DFT results

CsRbLa2O4 (P-6m2), (11-20) surface, 5.6 Å film by HSE06 hybrid DFT => EA 0.8 eV
rhombohedral iron cobalt germanide Fe4CoGe2 (R-3m, rhombohedral), Au replacing Fe (next to 3 Co, 7 Fe and 4 Ge), 1-in-16 replacement by PET-OMat-S (machine-learned potential) => substitution energy E_sub 1.2 eV
triclinic InGaBAs3 (P1, triclinic), Cd replacing Ga (site 2 of 2), 1-in-4 replacement by HSE06 hybrid DFT => calculated largest gap near EF 0.329 eV, calculated energy separation between the highest filled and lowest empty states 0.000 eV
triclinic Ag4Al5 intermetallic (P-1, triclinic), (100) slab, thickness t = 8.1 Å by HSE12 (remark: doubtful: it includes the strain energy of another functional's geometry) => surface energy per unit area 1.0 J/m^2